Computed values

1. Cu3Au-type Pt$_3$Sn, 4 GPa: revPBE density of states within about 0.2 eV of the Fermi level 0.287 states/eV per atom, mean Fermi velocity 3.183 10⁵ m/s
2. θ-tantalum(III) nitride: LDA (VWN) density of states within about 0.2 eV of the Fermi level 0.039 states/eV per atom
3. AuIn$_2$Sn (P$\bar{6}$m2), fixed AuAg$_2$Sn cell: r2SCAN density of states within about 0.2 eV of the Fermi level 0.339 states/eV per atom, Drude plasma energy (mean over directions) 9.732 eV, Drude plasma energy (in the basal plane) 9.666 eV, Drude plasma energy (along c) 9.863 eV, resistivity times mean free path, ρλ (mean over directions) 7.800 10⁻¹⁶ Ω m², resistivity times mean free path, ρλ (in the basal plane) 7.945 10⁻¹⁶ Ω m²
4. alpha-molybdenum diboride: rSCAN density of states within about 0.2 eV of the Fermi level 0.480 states/eV per atom, mean Fermi velocity 6.599 10⁵ m/s
5. AuAgLi$_2$ (Fm$\bar{3}$m): PBEsol density of states within about 0.2 eV of the Fermi level 0.269 states/eV per atom, mean Fermi velocity 9.804 10⁵ m/s, shear modulus (Hill average) 15.82 GPa, Young's modulus (Hill average) 43.68 GPa, elastic constant C11 63.96 GPa, elastic constant C12 59.20 GPa
6. YZn$_5$ (P6/mmm): LDA density of states within about 0.2 eV of the Fermi level 0.325 states/eV per atom
7. WV2 (Fd-3m): PBEsol density of states within about 0.2 eV of the Fermi level 0.538 states/eV per atom, shear modulus (Hill average) 100.4 GPa, Young's modulus (Hill average) 265.7 GPa, elastic constant C11 393.4 GPa, elastic constant C12 179.4 GPa, elastic constant C44 96.22 GPa
8. rock-salt scandium monoantimonide, under biaxial strain of +1% in the (110) plane: LDA density of states within about 0.2 eV of the Fermi level 0.186 states/eV per atom, mean Fermi velocity 6.694 10⁵ m/s
9. metallic silver (Fm$\bar{3}$m), under biaxial strain of -1.5% in the (001) plane: PBEsol density of states within about 0.2 eV of the Fermi level 0.260 states/eV per atom, mean Fermi velocity 14.23 10⁵ m/s, Drude plasma energy (mean over directions) 9.232 eV, Drude plasma energy (in the basal plane) 9.229 eV, Drude plasma energy (along c) 9.238 eV, resistivity times mean free path, ρλ (mean over directions) 8.338 10⁻¹⁶ Ω m² [experiment: unstrained Ag (Fm-3m): plasma energy = 9.01 eV, plasma energy = 9.2 eV (optical constants)]
10. TaZr$_2$TiN$_4$ (P4/mmm): r2SCAN density of states within about 0.2 eV of the Fermi level 0.387 states/eV per atom, shear modulus (Hill average) 166.2 GPa, Young's modulus (Hill average) 418.5 GPa, elastic constant C11 595.1 GPa, elastic constant C12 139.8 GPa, elastic constant C13 136.7 GPa
11. Ta$_2$HfC$_3$ (I4/mmm): PBEsol density of states within about 0.2 eV of the Fermi level 0.284 states/eV per atom, shear modulus (Hill average) 223.8 GPa, Young's modulus (Hill average) 542.0 GPa, elastic constant C11 586.8 GPa, elastic constant C12 223.1 GPa, elastic constant C13 121.8 GPa
12. Li$_2$PtGa (F$\bar{4}$3m): LAK density of states within about 0.2 eV of the Fermi level 0.322 states/eV per atom, mean Fermi velocity 9.132 10⁵ m/s